First-principles data

formula; symmetry; theory; result
beta-PtO₂; Pnnm; DFT-r2SCAN; "rms displacement along one axis at 0 K (Pt) 0.023 Å; rms displacement along one axis at 0 K (O) 0.049 Å"
RhAsS; Pca2₁; DFT-r2SCAN; "rms displacement along one axis at 0 K (Rh) 0.030 Å; rms displacement along one axis at 0 K (As) 0.034 Å; rms displacement along one axis at 0 K (S) 0.042 Å"
SrMg₂Bi₂; P3̄m1; r2SCAN+rVV10; "rms displacement along one axis at 0 K (Sr) 0.047 Å; rms displacement along one axis at 0 K (Mg) 0.062 Å; rms displacement along one axis at 0 K (Bi) 0.036 Å"
rhombohedral CaC₆; -; DFT-r2SCAN; "rms displacement along one axis at 0 K (Ca) 0.058 Å; rms displacement along one axis at 0 K (C) 0.050 Å"
Sr₄SnS₅; I4; r2SCAN+rVV10; "rms displacement along one axis at 0 K (Sr) 0.043 Å; rms displacement along one axis at 0 K (Sn) 0.046 Å; rms displacement along one axis at 0 K (S) 0.055 Å"
Rb2NaCrF6; Fm-3m; r2SCAN+U; "rms displacement along one axis at 0 K (Rb) 0.048 Å; rms displacement along one axis at 0 K (Na) 0.061 Å; rms displacement along one axis at 0 K (Cr) 0.040 Å; rms displacement along one axis at 0 K (F) 0.067 Å"
La₂EuS₄; I4̄2d; DFT-r2SCAN; "rms displacement along one axis at 0 K (La) 0.036 Å; rms displacement along one axis at 0 K (Eu) 0.037 Å; rms displacement along one axis at 0 K (S) 0.052 Å"
BaLa₃Ti₄O₁₂; P1; r2SCAN+U; "rms displacement along one axis at 0 K (Ba) 0.034 Å; rms displacement along one axis at 0 K (La) 0.035 Å; rms displacement along one axis at 0 K (Ti) 0.037 Å; rms displacement along one axis at 0 K (O) 0.059 Å"
perovskite TbScO₃; -; DFT-r2SCAN; "rms displacement along one axis at 0 K (Tb) 0.032 Å; rms displacement along one axis at 0 K (Sc) 0.039 Å; rms displacement along one axis at 0 K (O) 0.056 Å"
Tl₂Zr₃OF₁₂; R3̄m; DFT-r2SCAN; "rms displacement along one axis at 0 K (Tl) 0.046 Å; rms displacement along one axis at 0 K (Zr) 0.033 Å; rms displacement along one axis at 0 K (O) 0.053 Å; rms displacement along one axis at 0 K (F) 0.063 Å"
SrLaON; R3m; DFT-r2SCAN; "rms displacement along one axis at 0 K (Sr) 0.040 Å; rms displacement along one axis at 0 K (La) 0.033 Å; rms displacement along one axis at 0 K (O) 0.067 Å; rms displacement along one axis at 0 K (N) 0.063 Å"
NdBi₂O₄Br; P4/mmm; DFT-r2SCAN; "rms displacement along one axis at 0 K (Nd) 0.032 Å; rms displacement along one axis at 0 K (Bi) 0.030 Å; rms displacement along one axis at 0 K (O) 0.056 Å; rms displacement along one axis at 0 K (Br) 0.053 Å"
SnGeS₃; P2₁/c; r2SCAN+rVV10; "rms displacement along one axis at 0 K (Sn) 0.048 Å; rms displacement along one axis at 0 K (Ge) 0.043 Å; rms displacement along one axis at 0 K (S) 0.057 Å"
Heusler Rh₂MnAl; -; DFT-r2SCAN; "rms displacement along one axis at 0 K (Rh) 0.033 Å; rms displacement along one axis at 0 K (Mn) 0.039 Å; rms displacement along one axis at 0 K (Al) 0.048 Å"
Mn2(HPO3)F2; Pnma; r2SCAN+U; "rms displacement along one axis at 0 K (Mn) 0.045 Å; rms displacement along one axis at 0 K (H) 0.130 Å; rms displacement along one axis at 0 K (P) 0.045 Å; rms displacement along one axis at 0 K (O) 0.061 Å; rms displacement along one axis at 0 K (F) 0.065 Å"
MgAl₂Te₄; I4̄; r2SCAN+rVV10; "rms displacement along one axis at 0 K (Mg) 0.063 Å; rms displacement along one axis at 0 K (Al) 0.055 Å; rms displacement along one axis at 0 K (Te) 0.042 Å"
YbZn₂P₂; P3̄m1; DFT-r2SCAN; "rms displacement along one axis at 0 K (Yb) 0.035 Å; rms displacement along one axis at 0 K (Zn) 0.047 Å; rms displacement along one axis at 0 K (P) 0.048 Å"
Cu₂CdSnTe₃Se; Cm; r2SCAN+rVV10; "rms displacement along one axis at 0 K (Cu) 0.054 Å; rms displacement along one axis at 0 K (Cd) 0.047 Å; rms displacement along one axis at 0 K (Sn) 0.040 Å; rms displacement along one axis at 0 K (Te) 0.041 Å; rms displacement along one axis at 0 K (Se) 0.045 Å"
ZrFe4Si2; Pnnm; DFT-r2SCAN; "rms displacement along one axis at 0 K (Zr) 0.038 Å; rms displacement along one axis at 0 K (Fe) 0.039 Å; rms displacement along one axis at 0 K (Si) 0.046 Å"
SrCo₂V₂O₈; I4₁cd; r2SCAN+U; "rms displacement along one axis at 0 K (Sr) 0.046 Å; rms displacement along one axis at 0 K (Co) 0.041 Å; rms displacement along one axis at 0 K (V) 0.038 Å; rms displacement along one axis at 0 K (O) 0.060 Å"
AgRuO4; I41/a; DFT-r2SCAN; "rms displacement along one axis at 0 K (Ag) 0.047 Å; rms displacement along one axis at 0 K (Ru) 0.040 Å; rms displacement along one axis at 0 K (O) 0.067 Å"
ordered BaTe₀.₈Se₀.₂; Immm; r2SCAN+rVV10; "rms displacement along one axis at 0 K (Ba) 0.042 Å; rms displacement along one axis at 0 K (Te) 0.042 Å; rms displacement along one axis at 0 K (Se) 0.049 Å"
PuB₆; Pm3̄m; DFT-r2SCAN; "rms displacement along one axis at 0 K (Pu) 0.032 Å; rms displacement along one axis at 0 K (B) 0.053 Å"
Ba₂MgSb₂; Ibam; r2SCAN+rVV10; "rms displacement along one axis at 0 K (Ba) 0.044 Å; rms displacement along one axis at 0 K (Mg) 0.060 Å; rms displacement along one axis at 0 K (Sb) 0.043 Å"
K₄MnBr₆; R3̄c; r2SCAN+U+rVV10; "rms displacement along one axis at 0 K (K) 0.069 Å; rms displacement along one axis at 0 K (Mn) 0.053 Å; rms displacement along one axis at 0 K (Br) 0.054 Å"
VAsO₄; P2₁/c; DFT-r2SCAN; "rms displacement along one axis at 0 K (V) 0.040 Å; rms displacement along one axis at 0 K (As) 0.034 Å; rms displacement along one axis at 0 K (O) 0.059 Å"
ordered Hg₀.₅Zn₀.₅Se; Pna2₁; r2SCAN+rVV10; "rms displacement along one axis at 0 K (Hg) 0.047 Å; rms displacement along one axis at 0 K (Zn) 0.050 Å; rms displacement along one axis at 0 K (Se) 0.044 Å"
ordered CaSe₀.₅S₀.₅; R3̄m; DFT-r2SCAN; "rms displacement along one axis at 0 K (Ca) 0.051 Å; rms displacement along one axis at 0 K (Se) 0.042 Å; rms displacement along one axis at 0 K (S) 0.053 Å"
LaCuSe₂; P2₁/c; r2SCAN+rVV10; "rms displacement along one axis at 0 K (La) 0.040 Å; rms displacement along one axis at 0 K (Cu) 0.054 Å; rms displacement along one axis at 0 K (Se) 0.045 Å"
Ca₃MgO₄; Cmmm; DFT-r2SCAN; "rms displacement along one axis at 0 K (Ca) 0.043 Å; rms displacement along one axis at 0 K (Mg) 0.058 Å; rms displacement along one axis at 0 K (O) 0.058 Å"
wurtzite AlAs; P63mc; DFT-r2SCAN; "rms displacement along one axis at 0 K (Al) 0.052 Å; rms displacement along one axis at 0 K (As) 0.041 Å"
BaRuO4; P21/c; DFT-r2SCAN; "rms displacement along one axis at 0 K (Ba) 0.041 Å; rms displacement along one axis at 0 K (Ru) 0.041 Å; rms displacement along one axis at 0 K (O) 0.074 Å"